Calculated properties

formula; space group; case; theory; result; experiment
cobalt palladium germanide (Co5PdGe3); Amm2; -; hybrid DFT (HSE06); "average DOS within approximately ±0.2 eV of the Fermi level 0.193 states/eV per atom; spin polarization around the Fermi energy 28.26 %; largest single-site spin moment (m_max) 1.802 μB"; -
YTiPt2 intermetallic; P4/mmm; -; SCAN+rVV10; "average DOS within approximately ±0.2 eV of the Fermi level 0.656 states/eV per atom; mean Fermi speed 4.396 10⁵ m/s"; -
IrCo5 intermetallic; P-62m; under +1.2% shear between [1-100] and [0001]; vdW-DF-C09; "average DOS within approximately ±0.2 eV of the Fermi level 1.342 states/eV per atom; spin polarization around the Fermi energy 2.18 %; largest single-site spin moment (m_max) 1.589 μB"; -
NbSnS3Se; Pm; -; DFT (LDA); average DOS within approximately ±0.2 eV of the Fermi level 0.420 states/eV per atom; -
Hf6C3N; C2; -; DFT (PBEsol); average DOS within approximately ±0.2 eV of the Fermi level 0.410 states/eV per atom; -
Sr2Pd2Ag intermetallic; Immm; -; hybrid DFT (HSE06); average DOS within approximately ±0.2 eV of the Fermi level 0.271 states/eV per atom; -
Pd2CuIn; P4/mmm; -2% biaxial strain in the (110) plane; DFT (r2SCAN); "average DOS within approximately ±0.2 eV of the Fermi level 0.206 states/eV per atom; mean Fermi speed 6.563 10⁵ m/s; E_strained − E_unstrained 9.217 meV/atom; average in-plane normal stress (+ tensile, − compressive) -4.847 GPa"; -
LaBi (lanthanum monobismuthide); P4/mmm; at 3 GPa; DFT (r2SCAN); average DOS within approximately ±0.2 eV of the Fermi level 0.383 states/eV per atom; -
Ta6ZrRu; I4/mmm; on the lattice of Ta6VRu; DFT (r2SCAN); average DOS within approximately ±0.2 eV of the Fermi level 0.870 states/eV per atom; -
ordered Ca2IrCoAl0.5Ga0.5; C2; -; DFT (PBEsol); "average DOS within approximately ±0.2 eV of the Fermi level 0.628 states/eV per atom; spin polarization around the Fermi energy -13.50 %; largest single-site spin moment (m_max) 0.830 μB"; -
L12 LaPd3; -; -; DFT (PBEsol); "average DOS within approximately ±0.2 eV of the Fermi level 0.238 states/eV per atom; mean Fermi speed 7.488 10⁵ m/s; νH 0.318; longitudinal sound speed in the polycrystalline material 4.371 km/s; vt (polycrystal) 2.261 km/s; Debye temperature ΘD from the average sound velocity 288.1 K"; -
CoNiCu3 intermetallic; Imm2; at 20 GPa; DFT (LDA); "average DOS within approximately ±0.2 eV of the Fermi level 0.951 states/eV per atom; spin polarization around the Fermi energy -56.70 %; largest single-site spin moment (m_max) 1.330 μB"; -
scandium manganese platinum germanide (Sc3Mn2PtGe3); Amm2; non-spin-polarized; r2SCAN+rVV10; average DOS within approximately ±0.2 eV of the Fermi level 0.574 states/eV per atom; -
magnesium molybdenum nitride (MgMoN2); R-3m; -; hybrid DFT (HSE06); "average DOS within approximately ±0.2 eV of the Fermi level 0.247 states/eV per atom; mean Fermi speed 5.281 10⁵ m/s"; -
CoAs; P63/mmc; -; DFT (LDA); "average DOS within approximately ±0.2 eV of the Fermi level 0.598 states/eV per atom; mean Fermi speed 5.038 10⁵ m/s"; -
NbCr4Mo2 intermetallic; R-3m; at the lattice parameters of VCr4Mo2; vdW-DF-C09; average DOS within approximately ±0.2 eV of the Fermi level 0.616 states/eV per atom; -
yttrium palladium antimonide (YPd6Sb); P4/mmm; +1.2% [001] uniaxial strain; OFR2; average DOS within approximately ±0.2 eV of the Fermi level 0.419 states/eV per atom; -
CoNi4; I4/mmm; -; hybrid DFT (HSE06); "average DOS within approximately ±0.2 eV of the Fermi level 0.451 states/eV per atom; spin polarization around the Fermi energy -59.66 %; largest single-site spin moment (m_max) 2.141 μB"; -
Cu7Pb intermetallic; I4/mmm; -; DFT (LDA); average DOS within approximately ±0.2 eV of the Fermi level 0.301 states/eV per atom; -
PdTe5; C2/m; +1% biaxial strain in the (001) plane; WC; average DOS within approximately ±0.2 eV of the Fermi level 0.178 states/eV per atom; -
L10 MnRh; P4/mmm; at the lattice parameters of VRh; BEEF-vdW; "average DOS within approximately ±0.2 eV of the Fermi level 1.349 states/eV per atom; mean Fermi speed 3.492 10⁵ m/s; spin polarization around the Fermi energy 23.98 %; largest single-site spin moment (m_max) 3.295 μB"; unstrained MnRh (tetragonal CuAu (L1_0) type, P4/mmm): ordered moment 2.3 μB (for Mn, 77 K, neutron diffraction)
Sc2BC2; I4/mmm; +1.5% biaxial strain in the (001) plane; DFT (r2SCAN); "average DOS within approximately ±0.2 eV of the Fermi level 0.364 states/eV per atom; E_strained − E_unstrained 5.703 meV/atom; average in-plane normal stress (+ tensile, − compressive) 5.097 GPa"; -
Fe3Ir2Ni5 intermetallic; P3m1; -1.5% [0001] uniaxial strain; DFT (r2SCAN); "average DOS within approximately ±0.2 eV of the Fermi level 1.187 states/eV per atom; spin polarization around the Fermi energy -50.42 %; largest single-site spin moment (m_max) 2.857 μB"; -
SnGa2GeP4; Fmm2; on the lattice of SnIn2GeP4; WC; average DOS within approximately ±0.2 eV of the Fermi level 0.295 states/eV per atom; -